Computed values

compound & case & theory & remark & peak cross-section of the O K-edge absorption (1st of 2 peaks) [Mb] & peak cross-section of the O K-edge absorption (2nd of 2 peaks) [Mb] \\
\hline
amorphous InGaZnO4 & O atom (neighbours Ga at 1.80 Å (which has 4 O), Zn at 1.87 Å (4 O), In at 2.20 Å (6 O); 3.53 Å from the defect) at an O vacancy (charge 0; the missing O was bonded to 1 Ga and 2 Zn; nearest metals Zn at 1.8 Å, Zn at 2.4 Å, Ga at 3.5 Å, Zn at 3.6 Å and Zn at 3.6 Å), 1 eV broadening, energy scale calibrated to ZnO's measured peak & r²SCAN with a full core hole & not checked against measurements; a learned potential made the glass; it may ionize in a larger cell; includes a lasting rearrangement of the glass & 0.97 & 0.89 \\